{"compound": "methylated amorphous SiO2 with 2.8 × 10¹⁴ Si-CH3/cm² and 1.4 × 10¹⁴ OH/cm² (SiOCH model)", "system": "pyridine adsorbed, 1.45 nm² of surface per supercell", "method": "rev-vdW-DF2//r2SCAN+rVV10", "remark": "not checked against measurements; one patch of a glass that a learned potential made; the slab may have a lower form", "molecular adsorption energy (negative if bound) [eV]": -0.81}